According to B3LYP-D4/C-PCM with 12 explicit outer waters, aqueous [Au(C3H2O4)2]⁻ (square planar, singlet, ligand bound by 4 carboxyl O; ligand, in any protonation state: malonate) has an average distance from gold to the coordinated carboxyl oxygen of 1.997 Å, a nHB donated to outer-shell waters of 0.00 and a number of HOH···solute hydrogen bonds from the outer waters of 7.